- antipolar o-ZrO2 (Pbca) with 12.5% of cation sites occupied by Al and 12.5% by Ta, cell and ions relaxed to zero stress, single Zr24Al4Ta4O64 SQS cell: DFT-LDA (remark: not checked against measurements) theoretical VBM–CBM gap (counting any defect levels) 3.36 eV
- Mn-substituted Pbca HfO2 (antipolar orthorhombic), Mn/(all cations) = 3.12%, compensating O vacancy site fraction = 1.56%, cell and ions relaxed to zero stress, single Hf31MnO63 SQS cell: HSE06 on r2SCAN+rVV10 geometries (remark: not checked against measurements) theoretical VBM–CBM gap (counting any defect levels) 3.87 eV
- orthorhombic Pbcn HfO2, epitaxially strained to the (011) plane of the polar phase at +3% biaxial strain, in its own lowest-energy orientation: HSE06 on r2SCAN+rVV10 geometries (remark: not checked against measurements) theoretical VBM–CBM gap 6.26 eV
- wurtzite Al0.75Sc0.25N in which Mg replaces 6.25% of the cations and 2.08% of the N sites are left vacant for charge compensation, σ = 0, Al33Sc12Mg3N47 SQS (one configuration), homogeneous P reversal, wurtzite → h-BN-like → inverted wurtzite: HSE06 on r2SCAN+rVV10 geometries theoretical VBM–CBM gap (at the transition state) 1.44 eV
- wurtzite-structure AlN containing 12.5 at.% zinc and 4.17 at.% molybdenum relative to total cations, 0 GPa, one Al40Zn6Mo2N48 quasirandom supercell, lowest of the unconstrained ferroelectric switching paths found, 48 formula units: HSE06 on r2SCAN+rVV10 geometries theoretical VBM–CBM gap (at the transition state) 1.53 eV
- polar Pca2₁ HfO2 containing Ca on 3.12% of cation sites together with compensating O-site vacancies on 1.56% of O sites, (111) film, equibiaxial strain +1%, one SQS realization, cell contents Hf31CaO63: DFT (PBEsol) (remark: not checked against measurements) theoretical VBM–CBM gap (counting any defect levels) 3.64 eV
- P21/c ZrO2 with 12.5% of the cations replaced by Ga and 12.5% by Nb, cell and ions relaxed to zero stress, single Zr24Ga4Nb4O64 SQS cell: HSE06 hybrid DFT (remark: not checked against measurements) theoretical VBM–CBM gap (counting any defect levels) 4.64 eV
- polar orthorhombic (Pca21) HfO2 with Ca on 6.25% of the cation sites and Mo on 6.25% of the cation sites, stress-free, one quasi-random Hf28Ca2Mo2O64 cell, lowest unconstrained path found for polarization reversal in 32 formula units: HSE06 on r2SCAN+rVV10 geometries (remark: the saddle is unconfirmed) theoretical VBM–CBM gap (at the transition state) 3.38 eV
- tetragonal (P42/nmc) ZrO2 with Sc on 6.25% of the cation sites and compensating vacancies on 1.56% of the O sites, clamped to the polar phase's (111) plane at -2% biaxial strain, in its own lowest orientation, one quasi-random Zr30Sc2O63 cell: HSE06 on r2SCAN+rVV10 geometries (remark: not checked against measurements) theoretical VBM–CBM gap (counting any defect levels) 5.61 eV
- P42/nmc tetragonal ZrO2, Dy on 12.5% of cation sites, compensating O vacancies on 3.12% of O sites, cell and ions relaxed to zero stress, single Zr28Dy4O62 SQS cell: HSE06 on r2SCAN+rVV10 geometries (remark: not checked against measurements; 4f levels left out) theoretical VBM–CBM gap (counting any defect levels) 5.56 eV
- W-doped rutile TiO2 (2 W on Ti sites and 1 Ti vacancy per 8 formula units), lowest-energy configuration in the search, zero-stress geometry, symmetry C2/m: HSE06 on r2SCAN+rVV10 geometries (remark: not checked against measurements; its symmetry isn't settled) theoretical VBM–CBM gap 3.44 eV
- h-BN-like ZnO with 16.7% Cd substitution on the cation sublattice, layers constrained to be planar, cell and ions relaxed to zero stress, single Zn40Cd8O48 SQS cell: HSE06 on r2SCAN+rVV10 geometries (remark: this method missed its lab check) theoretical VBM–CBM gap (counting any defect levels) 2.26 eV
- P42/nmc tetragonal ZrO2, Yb on 12.5% of cation sites, compensating O vacancies on 3.12% of O sites, cell and ions relaxed to zero stress, single Zr28Yb4O62 SQS cell: r2SCAN+rVV10 (remark: not checked against measurements; 4f levels left out) theoretical VBM–CBM gap (counting any defect levels) 4.43 eV
- a parallel bilayer of HfS2 on GaS in AbbA BcA stacking, sites lettered from the bottom, anions in capitals, strained to a common lattice: HSE06 on r2SCAN+rVV10 geometries (remark: not checked against measurements) theoretical VBM–CBM gap 1.67 eV
- layered hexagonal (held flat) Al0.75Sc0.25N with B on 8.33% of the cation sites, stress-free, one quasi-random Al32Sc12B4N48 cell: HSE06 on r2SCAN+rVV10 geometries (remark: this method missed its lab check) theoretical VBM–CBM gap (counting any defect levels) 2.71 eV
- wurtzite-type AlN with scandium substituted on 16.7% of the cation sites, (0001) film, in-plane biaxial strain +1%, a single quasi-random Al40Sc8N48 configuration, best (lowest) unconstrained path found for reversing P in 48 f.u.: HSE06 on r2SCAN+rVV10 geometries theoretical VBM–CBM gap (at the transition state) 4.68 eV
- halite-structured Al0.67Sc0.33N with a cation-site Ca occupancy of 6.25% and compensating nitrogen vacancies making up 2.08% of the N sublattice, cell and ions relaxed to zero stress, single Al29Sc16Ca3N47 SQS cell: r2SCAN+rVV10 (remark: the same calculation in HSE06 missed its lab check) theoretical VBM–CBM gap (counting any defect levels) 1.08 eV
- h-BN-like Al0.67Sc0.33N with 25% Ga substitution on the cation sublattice, layers constrained to be planar, cell and ions relaxed to zero stress, single Al20Sc16Ga12N48 SQS cell: HSE06 on r2SCAN+rVV10 geometries (remark: this method missed its lab check) theoretical VBM–CBM gap (counting any defect levels) 2.89 eV
- wurtzite Al0.75Sc0.25N with hafnium substituted on 6.25% of cation sites and a compensating cation-vacancy concentration of 2.08% of cation sites, (0001) film, equibiaxial strain 0%, one SQS realization, cell contents Al32Sc12Hf3N48: HSE06 on r2SCAN+rVV10 geometries (remark: this method missed its lab check) theoretical VBM–CBM gap (counting any defect levels) 3.69 eV
- polar orthorhombic (Pca21) Hf0.5Zr0.5O2 with Ce on 6.25% of the cation sites, (111) film at 0% biaxial strain, one quasi-random Hf15Zr15Ce2O64 cell, uniform polarization reversal with the polar and spacer layers swapping roles: HSE06 on r2SCAN+rVV10 geometries theoretical VBM–CBM gap (at the transition state) 4.17 eV
- zinc blende Zn0.67Mg0.33O with Be on 16.7% of the cation sites, stress-free, one quasi-random Zn24Mg16Be8O48 cell: r2SCAN+rVV10 (remark: the same calculation in HSE06 missed its lab check) theoretical VBM–CBM gap (counting any defect levels) 2.42 eV
- tetragonal (P42/nmc) Hf0.5Zr0.5O2 with Ti on 6.25% of the cation sites, clamped to the polar phase's (001) plane at -2% biaxial strain, in its own lowest orientation, one quasi-random Hf15Zr15Ti2O64 cell: DFT-LDA (remark: not checked against measurements) theoretical VBM–CBM gap (counting any defect levels) 3.36 eV
- gadolinium-doped ZrO2, monoclinic P21/c polymorph, 12.5% cation-site substitution, 3.12% of O sites vacant as compensation, on a (111) polar-phase template at +2% epitaxial strain, in its own energetically favored orientation, one Zr28Gd4O62 quasirandom configuration: HSE06 on r2SCAN+rVV10 geometries (remark: not checked against measurements; 4f levels left out) theoretical VBM–CBM gap (counting any defect levels) 5.11 eV
- AlN in the NaCl (B1) structure containing 16.7% magnesium and 8.33% vanadium on the metal sites, cell and ions relaxed to zero stress, single Al36Mg8V4N48 SQS cell: DFT-LDA (remark: the same calculation in HSE06 missed its lab check) theoretical VBM–CBM gap (counting any defect levels) 0.51 eV
- perovskite CaTiO3 with 2 La for Ca and 2 Al for Ti in 8 formula units, one quasi-random cell, stress-free, space group P1: DD-PBE0 on r2SCAN+rVV10 geometries (remark: not checked against measurements) theoretical VBM–CBM gap 3.84 eV
- 180° domain wall on the (21-30) plane in wurtzite GaN, kinked IDB*, kink spacing 2½ cells, migrating by kink motion: r2SCAN+rVV10 (remark: not checked against measurements; small changes of the gap are unreliable) theoretical VBM–CBM gap (of a single domain, on the supercell's k-mesh) 2.37 eV, theoretical VBM–CBM gap (with the walls, on the supercell's k-mesh) 2.38 eV, upward shift of the valence band top from its single-domain position 0.02 eV, conduction band minimum relative to that of a single domain 0.03 eV
- α-PbO2-type TiO2 with 2 Zn for Ti and 2 O vacancies in 8 formula units, lowest in energy of the arrangements tried, cell shape and volume relaxed, space group P1: HSE06 on r2SCAN+rVV10 geometries (remark: not checked against measurements; the α-PbO2-type cell is probably only metastable; the α-PbO2-type cell is partly reconstructed; the α-PbO2-type cell's phonons weren't tested) theoretical VBM–CBM gap 4.32 eV
- TiO2 (anatase), I41/amd phase under (001) epitaxial strain to match LaNiO3: r2SCAN+rVV10 (remark: not checked against measurements) theoretical VBM–CBM gap 2.46 eV
- B1 MgO with 4 substitutional Be on the Mg sublattice per 16-formula-unit supercell, one quasi-random supercell, (001)-oriented film, 0% epitaxial strain, P1 symmetry: DD-PBE0 on r2SCAN+rVV10 geometries (remark: not checked against measurements) theoretical VBM–CBM gap 7.90 eV
- polar Pca2₁ Hf0.5Zr0.5O2 containing Ho on 6.25% of cation sites together with compensating O-site vacancies on 1.56% of O sites, cell and ions relaxed to zero stress, single Hf15Zr15Ho2O63 SQS cell: DFT-LDA (remark: not checked against measurements; 4f levels left out) theoretical VBM–CBM gap (counting any defect levels) 3.34 eV
- h-BN-like Al0.67Sc0.33N with 8.33% Ga substitution on the cation sublattice, layers constrained to be planar, in-plane lattice fixed to that of wurtzite (0001) at 0% biaxial strain, one Al28Sc16Ga4N48 special quasirandom structure: HSE06 on r2SCAN+rVV10 geometries (remark: this method missed its lab check) theoretical VBM–CBM gap (counting any defect levels) 2.65 eV
- Al-doped anatase TiO2 with 2 Al substituting for Ti and 1 oxygen vacancy per 12 formula units, one special quasirandom structure, stress-free, space group P1: DD-PBE0 on r2SCAN+rVV10 geometries (remark: not checked against measurements) theoretical VBM–CBM gap 4.34 eV